Computed values

amorphous phase of Ru54Ta36C10, quenched from the melt
functional: r2SCAN on PBEsol geometries
remark: a learned potential made the glass
rough share of the projected density of states at the Fermi level (on Ru): 69 %
rough share of the projected density of states at the Fermi level (on Ta): 30 %
rough share of the projected density of states at the Fermi level (on C): 1 %

InGaZnO4 [P2/m], Hf on In's site next to interstitial O, with its cations ordered, on the In site with 6 O neighbours at a mean 2.19 Å, net spin 1 μB at charge +2 and 0 μB at charge +1
functional: r²SCAN
remark: one charge would lose its carrier to a band; from an extrapolated curve; such values missed their lab check
relaxation energy (charge +2, from the geometry of charge +1): 0.91 eV
Huang Rhys factor (charge +2, from the geometry of charge +1): 33

amorphous indium zinc oxide with an atomic In:Zn ratio of 5:1, O atom (of a hydroxyl; neighbours In at 2.24 Å (which has 6 O), In at 2.42 Å (5 O), In at 2.51 Å (5 O); H at 0.971 Å; 0.97 Å from the defect) at an O vacancy holding two H (charge +2; as one H on metal and a hydroxyl; the missing O was bonded to 3 In; nearest metals In at 2.0 Å, In at 2.3 Å, In at 2.7 Å, Zn at 2.8 Å and In at 3.5 Å)
functional: r2SCAN ΔSCF
remark: a learned potential made the glass; without the cell's charged background, about 0.2 eV higher per unit of positive charge
core-level O 1s binding-energy shift (relative to its element's mean in the defect-free film): 1.66 eV

amorphous SiBCN with 8% H (modelled as Si28B24N54C8H10), reaction Si-N + CH3OH → Si-OCH3 + H-N of one molecule with one Si-N bond, lowest found in a search over such bonds
functional: PBE0-D3(BJ) on r2SCAN+rVV10 geometries
remark: barely checked against measurements; the glass is a bond-switching model; this glass's gap and easiest reactions may be those of defects; probably about 0.2 eV too low, to judge by coupled cluster on molecules
transition-state energy (relative to the free gas and the empty glass): -0.62 eV

A-type La2O3, Co substitutional on La, charge -1, spin 3/2, about C3v symmetry, nucleus: La with 8 O at 2.35 to 3.24 Å, 5.32 Å from the atom with the most spin
functional: HSE
remark: hardly checked against measurements for such a metal; the isotropic part lacks core polarization
isotropic ¹³⁹La hyperfine coupling a: 1.19 MHz
axial ¹³⁹La hyperfine coupling b (A∥ = a + 2b): 0.35 MHz

an O vacancy with added N near the interface of amorphous Hf0.5Zr0.5O2 on amorphous SiO2, 1.2 Å into the amorphous Hf0.5Zr0.5O2 from interface 1
functional: r²SCAN
remark: one site in one model; a metastable level in HSE06; the defect moves or rebonds away from this site; includes a wider rearrangement of the stack; the same calculation in HSE06 missed its lab check
transition level above valence band of amorphous Hf0.5Zr0.5O2 (+1/0): 1.11 eV

amorphous oxide with a metal composition of In:Ga:Zn = 1:2:1, In atom (bonded to 5 O; 3.35 Å from the defect) at interstitial H (charge -1; as H on metal; nearest metals Zn at 1.7 Å, Ga at 1.9 Å, Zn at 2.4 Å, Ga at 2.5 Å and In at 3.4 Å)
functional: HSE06 on r2SCAN geometries
remark: such values missed their lab check, which had only other elements; a learned potential made the glass; usually not the lowest form at this charge
quadrupole coupling C_Q of ¹¹⁵In: 226 MHz

bare Cu(111) facet, reaction NH2* → NH* + H* (ligand's decomposition on a metal; following NH3 → NH2* + H), 0.88 nm² supercell
functional: RPBE//r2SCAN+rVV10
remark: not checked against measurements
activation barrier: 1.57 eV
reverse barrier: 0.87 eV

an extra Ir atom in amorphous La2Si2O7, charge +1, Fermi level at mid-gap, mean over cells' lowest sites
functional: r2SCAN+rVV10 on r2SCAN geometries
remark: not checked against measurements; a learned potential made the glass
solution energy (against bulk Ir): 2.88 eV
solution energy (against a free Ir atom): -4.70 eV

InP [P6_3mc], WZ, (0001)[1-100] shear loading, other σ_ij = 0
functional: r²SCAN
remark: not checked against measurements
engineering shear strain at the peak stress: 31.5 %

monoclinic P21/c HfO2 doped with 12.5% Ti on the cation sites, coherent with the (111) plane of the polar phase at 0% biaxial strain, in its own most stable orientation, one SQS supercell (Hf28Ti4O64)
functional: r²SCAN
remark: not checked against measurements; the monoclinic phase is strongly distorted
energy relative to the polar Pca21 film: -2.2 meV per formula unit

Si vacancy in the terminating Si layer of C11b WSi2(112), surface atoms repositioned to the most stable arrangement identified in the cell of the ideal termination
functional: PBEsol + transition-state theory with r2SCAN vibrations
remark: the same calculation in r2SCAN missed its lab check on pure metals' adatoms; may depend on the cell's size; this form of the face wouldn't be stable in equilibrium
log10 of the defect's own diffusion coefficient in cm²/s at 300 °C (along [11-1]): -10.8

metal-ferroelectric-metal stack of (001)-oriented P4mm PbZr0.5Ti0.5O3 and Ni(001) electrodes at zero bias, 16 cation planes thick, ending in (Zr,Ti)O2 below and PbO above, ordered alloy, fcc Ni strained to fit the film, single domain, polarized toward the top interface, at the interface that the polarization points toward
functional: r2SCAN+rVV10
remark: not checked against measurements
distance from the film's outermost cations to the electrode's first plane: 2.22 Å
buckling of the electrode's first plane: 0.48 Å
Bader charge of the nearer half of the electrode: -0.48 e/nm²
mean magnetic moment in the electrode's first plane: 0.64 μB
mean Bader charge of the film's outermost O: -1.20 e
greatest height of the film's O beyond its outermost cations: -0.19 Å

single B adatom on the Mo(211) surface
functional: transition-state theory on RPBE with r2SCAN+rVV10's prefactor
remark: the same calculation in r2SCAN+rVV10 missed its lab check on barriers
rate per path of hopping in the easiest direction (25 °C): 0.33 s⁻¹
rate per path of hopping in the easiest direction (100 °C): 170 s⁻¹
rate per path of hopping in the easiest direction (250 °C): 200000 s⁻¹
rate per path of hopping in the easiest direction (400 °C): 1e+07 s⁻¹

α-cristobalite SiO2(101) with a single-silanol surface concentration of 4.9 × 10¹⁴ cm⁻², reaction O-Si(OEt)3* + N2H4 → O-Si(OEt)2(NHNH2)* + EtOH (co-reactant's ligand exchange; following O-H* + Si(OEt)4 → O-Si(OEt)3* + EtOH; the grafted Si is bonded to one O of the surface), cell area 1.63 nm²
functional: transition-state theory on HSE06-D3(BJ)//r2SCAN+rVV10 with a ωB97M-V cluster correction
remark: r2SCAN+rVV10 missed its lab check on barriers; a higher saddle may lie on the way
log10 of the rate constant of crossing the barrier in s⁻¹ (from the adsorbed state, 300 °C): -1.0
log10 of the rate constant of crossing the barrier in s⁻¹ (from the adsorbed state, 400 °C): 0.8

CCCHCHCO* dissociation into CHCHCC* and CO* on Rh(100)
functional: harmonic transition-state theory on optB88-vdW//rev-vdW-DF2
remark: the same calculation in rev-vdW-DF2 missed its lab check on barriers
log10 of the forward rate constant in s⁻¹ (200 °C): 8.1
log10 of the forward rate constant in s⁻¹ (300 °C): 9.2
log10 of the forward rate constant in s⁻¹ (400 °C): 9.9
log10 of the backward rate constant in s⁻¹ (300 °C, per site at unit coverages): 3.0

aqueous-phase acidic hydrolysis of the silicon–nitrogen bond by H3O⁺ in silicon nitride modeled as the SiF3-N(SiH3)2 cluster, 2 additional explicit H₂O, etchant at 1 mol L⁻¹, associative reaction path
functional: DLPNO-CCSD(T)/CBS//B3LYP-D4 plus ωB97M-V/SMD solvation
remark: this method missed its lab check; ωB97M-V's Si-N barriers are far below those from measured etch rates
Gibbs energy barrier at 25 °C (largest rise from the reactants or any minimum reached first): 83.0 kJ/mol
log10 of the Eyring rate per bond in s⁻¹ (25 °C, 1 mol/L of etchant): -1.7

α-PbO2-type TiO2 with 1 In and 1 Sb both substituting for Ti per 16 formula units, most stable configuration found, fully relaxed cell
functional: r2SCAN+rVV10
remark: this method missed its lab check; the rutile cell can't hold a distortion that may lower it; these methods wrongly put other TiO2 phases below rutile; the α-PbO2-type cell's phonons weren't tested
energy relative to the rutile phase: -28.2 meV per formula unit

aqueous cleavage of the Si-O bond of Si(OH)2-O in the ring Si(OH)2O(SiH2O)4 (a cluster model of SiO2) by H3PO4 with H3O⁺, reactants plus 3 explicit H2O, preformed etchant complex conc. 1 M, associative mechanism
functional: ωB97M-V/SMD//B3LYP-D4
remark: this method missed its lab check
Gibbs energy of the reactant complex relative to the separated reactants (25 °C): 24.5 kJ/mol
Gibbs energy of the first transition state relative to the separated reactants (Si-O forms, 25 °C): 64.9 kJ/mol
Gibbs energy of the first intermediate relative to the separated reactants (adduct, 25 °C): 54.8 kJ/mol
Gibbs energy of the second transition state relative to the separated reactants (H transfer, 25 °C): 63.7 kJ/mol
Gibbs energy of the second intermediate relative to the separated reactants (adduct, 25 °C): 62.4 kJ/mol
Gibbs energy of the product complex relative to the separated reactants (25 °C): 37.6 kJ/mol

Si vacancy with 2 N in place of 2 C beside it near the interface of SiO2 on the polar faces of 4H-SiC, d = 3.2 Å into 4H-SiC, interface 1: SiO2/Si-face 4H-SiC(0001)
functional: HSE
remark: one site in one model; this method missed its lab check
transition level above valence band of 4H-SiC (-1/-2): 2.20 eV

monoclinic HfO2(-111) fluorinated to 18.3 F atoms/nm², O atom (bonded to C; one of 5 alike) of intact adsorbed dicobalt hexacarbonyl tert-butylacetylene, adsorption density 0.76 nm⁻²
functional: r2SCAN on r2SCAN+rVV10 geometries
remark: the surface is metastable, as it has a lower form; a bond of the surface opens; less sure, as electrons probably drifted into a level that the hole pulls down
Bader charge of O (with the core hole, counting its charge): -0.68 e
adsorbate's gain of Bader electrons with the core hole (which overstates the charge transfer): 0.04

amorphous indium gallium oxide with an atomic In:Ga ratio of 1:5, O atom (neighbours Ga at 1.88 Å (which has 4 O), Ga at 1.98 Å (6 O), Ga at 2.00 Å (5 O), Ga at 2.30 Å (5 O)), quenched sample no. 1, free of defects, convolved with a 1 eV broadening function, energies calibrated on the observed peak of ZnO
functional: r2SCAN with a full core hole
remark: such values missed their lab check; a learned potential made the glass
onset of the O K-edge absorption (where the cross-section reaches 0.25 Mb): 532.94 eV
centroid of the O K-edge absorption (over 528 to 548 eV): 538.53 eV
peak energy of the O K-edge absorption (1st of 3 peaks): 535.3 eV
peak energy of the O K-edge absorption (2nd of 3 peaks): 537.7 eV
peak energy of the O K-edge absorption (3rd of 3 peaks): 539.7 eV

aqueous conversion of [Fe(C7H6N2)(H2O)5]³⁺ (octahedral, sextet, ligand bound by 1 ring N, protonated at ring N) to [Fe(C7H6N2)(H2O)6]³⁺ (pentagonal bipyramidal, sextet, ligand bound by 1 ring N, protonated at ring N), balanced by liquid water; ligand, in any protonation state: benzimidazole
functional: PBE0-D3(BJ)/SMD//B3LYP-D4 with no outer waters
remark: not checked against measurements
standard Gibbs energy change at 25 °C: 51.7 kJ/mol

Ta5N6 [P63/mcm], interstitial Mg
functional: r²SCAN
Bader charge of Mg: 1.73 e
magnetic moment of Mg: 0 μB
relaxation volume: 4.6 Å³
shortest Mg-N distance: 2.14 Å

amorphous phase of Mo60Si15O25, generated by the melt-quench method, ionic motion neglected
functional: PBEsol + Kubo-Greenwood
remark: the same calculation in r2SCAN missed its lab check on glasses; a learned potential made the glass
residual resistivity: 225 μΩ cm

amorphous Ga2O3, O atom (neighbours Ga at 1.81 Å (which has 4 O), Ga at 1.89 Å (5 O), Ga at 2.19 Å (5 O)), defect-free, quenched sample 6, 1 eV broadening, energy scale calibrated to ZnO's measured peak
functional: LAK with a full core hole on r2SCAN geometries
remark: such values missed their lab check; a learned potential made the glass
onset of the O K-edge absorption (where the cross-section reaches 0.25 Mb): 531.82 eV
centroid of the O K-edge absorption (over 528 to 548 eV): 538.90 eV
peak energy of the O K-edge absorption (1st of 3 peaks): 533.9 eV
peak energy of the O K-edge absorption (2nd of 3 peaks): 538.9 eV
peak energy of the O K-edge absorption (3rd of 3 peaks): 541.3 eV

removal of one neutral OAc fragment from the free La(OAc)3⁻ ion to leave La(OAc)2⁻
functional: ωB97M-V//ωB97X-D3(BJ)
remark: not checked against measurements; the ion is at best metastable
dissociation energy at 0 K: 5.52 eV

an extra Fe atom in organosilicate glass (SiCOH) with two methyl groups to three Si, charge +2, mean over cells' lowest sites
functional: r²SCAN
remark: this method missed its lab check; the glass is a bond-switching model
distance from Fe to its nearest atom: 2.04 Å

single In atom adsorbed at the B step edge (triangular microfacet) of Ir(111)
functional: r2SCAN+rVV10
remark: the program warned about an electronic state
distance to the nearest Ir atom (at the step's foot): 2.78 Å
Bader charge (at the step's foot): 0.61 e
magnitude of its Hirshfeld spin moment (at the step's foot): 0.00 μB

α-Al2O3 [R-3c], Mg on Al's site next to Mg on Al's site, charge +1, spin 3/2, about C1 symmetry, nucleus: O with 4 Al at 1.87 to 2.03 Å, 3.84 Å from the atom with the most spin
functional: HSE
remark: the ground state is unsure
isotropic ¹⁷O hyperfine coupling a: -2.81 MHz
axial ¹⁷O hyperfine coupling b (A∥ = a + 2b): -4.66 MHz
quadrupole coupling eQVzz/h of ¹⁷O: 1.27 MHz
field-gradient asymmetry η: 0.75
net spin on the atom (in its Voronoi cell): 0.079 electrons
net s spin on the atom (in its PAW sphere): 0.002 electrons

4H-SiC, complex formed by a Ge substitutional on Si and a F substitutional on C, 4H polytype, charge 0, spin 1/2, on the hexagonal site of Si and the quasi-cubic site of C, about C1 symmetry, nucleus: Ge with 3 C at 1.95 to 2.06 Å, part of the defect, 3.53 Å from the atom with the most spin
functional: DD-PBE0 on HSE06 geometries
quadrupole coupling eQVzz/h of ⁷³Ge: -24.1 MHz
net spin on the atom (in its Voronoi cell): 0.007 electrons

beta-Si3N4, Rh substitutional on Si, charge -1, spin 1, about C1 symmetry, nucleus: N with 2 Si at 1.66 Å and 1 Rh at 1.99 Å, 1.99 Å from the atom with the most spin
functional: HSE
net p spin on the atom (in its PAW sphere): 0.074 electrons